Computed values

Ru3Co3CuNi [No. 25] was studied in PET-OMat-S (machine-learned potential), where its mixing energy relative to Ru3Co3Cu2 and Ru3Co3Ni2 in the Pmm2 structure equals 4.000 meV atom⁻¹.